Computed values

| Crystal | Symmetry | Theory | Li–Cl nearest-neighbor distance [Å] | Cr–Cl nearest-neighbor distance [Å] | Na–Cl nearest-neighbor distance [Å] |
|---|---|---|---|---|---|
| NaLi2CrCl6 | C2/c | r2SCAN+U | 2.34 | 2.35 | 2.70 |